Calculated properties

Crystal; Case; Theory; Remark; Result
baddeleyite (ZrO2); niobium on the zirconium site (NbZr), charge 0, spin 1/2, about C1 symmetry, nucleus: Nb with 7 O at 2.00 to 2.27 Å, part of the defect and with the most spin; r2SCAN on HSE06 geometries; -; Voronoi spin population of the atom 0.736 electrons
amorphous oxide of Ga and Zn in the atomic ratio 1:1; O atom (bonded to 1 Ga and 3 Zn at 1.93 to 2.00 Å), defect-free quenched configuration #5; LAK on r2SCAN geometries; "such values missed their lab check; a learned potential made the glass"; ¹⁷O quadrupole coupling C_Q (eQV_zz/h) 3.13 MHz